r2SCAN run on Ba3ZnTiWO9 (P63mc, No. 186), 300 K finished: 50% thermal conductivity accumulation frequency = 57 cm⁻¹, 90% thermal conductivity accumulation frequency = 222 cm⁻¹
r2SCAN + spin-orbit coupling run on Lu3TaO7 (C2221, No. 20), free carriers (electrons) finished: thermopower S with 1e+18 carriers/cm³ at 300 K = -602 μV K⁻¹, thermopower S with 1e+19 carriers/cm³ at 300 K = -406 μV K⁻¹, thermopower S with 1e+20 carriers/cm³ at 300 K = -224 μV K⁻¹, thermopower S with 1e+21 carriers/cm³ at 300 K = -98 μV K⁻¹
r2SCAN run on MgSbAsO6 (P-31c, No. 163) finished: highest LO frequency of the IR-active modes = 755 cm⁻¹
r2SCAN run on C-type Pm2O3, 600 K finished: Λ_median of heat-carrying phonons = 69 nm, thermal-conductivity-weighted median phonon group velocity = 2.7 km s⁻¹, τ_median of heat-conducting phonons = 21 ps
r2SCAN + spin-orbit coupling run on In4Te3 (Pnnm, No. 58) (remark: The undoped crystal's own electrons and holes change the coefficient by 10 μV/K or more up to 10¹⁸ per cm³ at 600 K and up to 10¹⁹ at 900 K, and the second set's often at heavier doping and lower temperature too. Those values, of which some even have their sign reversed, hang on the gap, and on giving electrons and holes the same relaxation time. r2SCAN usually makes a gap too narrow. HSE06 gives these bands a gap of 0.44 eV) finished: undoped Seebeck coefficient α at 300 K (scattering rate ∝ DOS) = -198 μV K⁻¹, undoped Seebeck coefficient α at 600 K (scattering rate ∝ DOS) = -70 μV K⁻¹, undoped Seebeck coefficient α at 900 K (scattering rate ∝ DOS) = -35 μV K⁻¹
r2SCAN run on kurgantaite SrCaB5O9Cl·H2O (remark: signs depend on the cell's orientation) finished: piezoelectric strain coefficient d21 = 9.7 pC/N, piezoelectric strain coefficient d22 = -9.6 pC/N, piezoelectric strain coefficient d23 = 4.7 pC/N, piezoelectric strain coefficient d24 = 5.9 pC/N, piezoelectric strain coefficient d25 = 1.5 pC/N, piezoelectric strain coefficient d26 = -2.6 pC/N
r2SCAN run on GaCr5Se8 (F-43m), at 300 K finished: Λ_median of heat-carrying phonons = 99 nm, thermal-conductivity-weighted median phonon group velocity = 2.3 km s⁻¹, τ_median of heat-conducting phonons = 35 ps
r2SCAN run on MoO3 (Pna21, No. 33) finished: ε∞ = 5.30, phonon contribution to the static permittivity = 43.1, refraction index = 2.30, birefringence δ = 0.486, below-gap reflectance = 0.155, αel = 7.63 Å³ per formula unit [experiment: MoO3 (Pnma): electronic permittivity 5.31, refractive index 2.3]